First-principles data

| Formula | Space group | Case | Theory | Remark | Result |
|---|---|---|---|---|---|
| tetragonal AsBaGePd2(100) surface | I4/mmm | 4.4 Å thick film | r2SCAN | - | density of states within about 0.2 eV of the Fermi energy 0.953 states/eV per atom |
| hexagonal C2GaNb4P | P-6m2 | - | HSE06 | doubtful: it includes the strain energy of another functional's geometry | E_f -0.82 eV/atom |
| trigonal Fe5Ge3Mn | P-31m | Mo substitutional on Mn (8-fold site), 1/4 substitution | GAM | - | density of states within about 0.4 eV of the Fermi energy 0.906 states/eV per atom; spin polarization near the Fermi level -46.47 %; net magnetic moment of the simulation cell (spin only) 48.77 μ_B; maximum local spin moment 2.770 μ_B |
| L12 MnPt3(311) surface | Pm-3m | 4.7 Å thick film | HSE06 | - | computed bandgap 0.00 eV |
| orthorhombic Au2LaNi(110) surface | Cmcm | 11.5 Å thick film | rev-vdW-DF2 | - | work function Φ 4.61 eV |
| tetragonal AlTa2W | P4/mmm | Zn substitutional on Al, 1/8 substitution | r2SCAN | - | ΔE_sub 0.45 eV |
| MoFe4Rh | F-43m | - | r2SCAN | doubtful | magnetic moment per atom 1.52 μ_B/atom |
| Mg6Si2N | Fm-3m | (111) surface, 14.6 Å film | r²SCAN+rVV10 | - | density of states within about 0.2 eV of the Fermi energy 0.233 states/eV per atom |
| monoclinic CsI3Zn | C2/m | - | MS0 | - | computed smallest direct gap 3.662 eV |
| monoclinic Cu2HfSe3(110) surface | C2/m | 3.7 Å thick film | r2SCAN | - | CBM depth below vacuum 4.32 eV |
| trigonal C2CrMo3N2(11-20) surface | P3m1 | 5.6 Å thick film | r2SCAN | doubtful | maximum local spin moment 1.969 μ_B |
| NaHS | R3m | Te substituting for S, 1 in 12 | PBEsol | - | ΔE_sub 1.25 eV |
| trigonal AlCu2Ni3(0001) surface | P-3m1 | 6.2 Å thick film | r2SCAN | doubtful | density of states within about 0.2 eV of the Fermi energy 1.047 states/eV per atom |
| zinc-blende Si0.5Ge0.5 | - | Au substitutional on Si, with 25% gold | r2SCAN | - | unit-cell parameter a 5.605 Å; average distance from the dopant site to its 4 nearest neighbors 2.482 Å; per-atom volume change ΔV/V0 3.357 % |
| rhombohedral NV2Zn(11-20) surface | R-3m | 8.6 Å thick film | LDA | doubtful: it includes the strain energy of another functional's geometry | surface energy per unit area 2.66 J/m² |
| HgTl2SnI4 | C2/m | (010) surface, 7.0 Å film | PBEsol | - | valence band maximum below the vacuum level 5.26 eV |